{"formula": "monoclinic Fe₂Ag₅F₁₂", "sg": "#12", "xc": "r2SCAN+U", "volume [Å³/atom]": 14}
{"formula": "rhombohedral PdNi", "sg": "#166", "xc": "r2SCAN meta-GGA", "450 nm reflectance [%]": 64, "550 nm reflectance [%]": 69, "633 nm reflectance [%]": 71, "650 nm reflectance [%]": 72}
{"formula": "monoclinic ThPdRbS₃", "sg": "#11", "xc": "HSE06 hybrid DFT", "calculated bandgap [eV]": 0.0}
{"formula": "monoclinic BiLaNa₂Te₄", "sg": "#10", "xc": "r2SCAN+rVV10", "volume [Å³/atom]": 33}
{"formula": "tetragonal InCo₈", "sg": "#139", "xc": "r2SCAN meta-GGA", "CIELAB lightness L*": 86, "CIELAB a* (+ red, − green)": -3, "b* coordinate in CIELAB colour space": 10, "chroma (C*ab)": 10}
{"formula": "tetragonal GaBaSbF", "sg": "#129", "xc": "r2SCAN+rVV10", "number of electrons in occupied 5p states per Ba atom": 6.0, "occupied Ba 5p band center relative to the Fermi level [eV]": -14.49, "number of electrons in occupied 4s states per Ga atom": 1.4, "occupied Ga 4s band center relative to the Fermi level [eV]": -6.14, "number of electrons in occupied 4p states per Ga atom": 1.9, "occupied Ga 4p band center relative to the Fermi level [eV]": -4.56}
{"formula": "tetragonal PdY₂", "sg": "#139", "xc": "r2SCAN meta-GGA", "ε2^inter(3 eV)": 7.5, "ε2^inter(5 eV)": 7.5}
{"formula": "rhombohedral Pu₃Cs₃SbS₈", "sg": "#166", "xc": "r2SCAN+rVV10", "occupied Sb 5s band center relative to the Fermi level [eV]": -7.94, "number of electrons in occupied 5p states per Sb atom": 2.2, "number of electrons in occupied 3p states per S atom": 4.7, "occupied S 3p band center relative to the Fermi level [eV]": -2.81}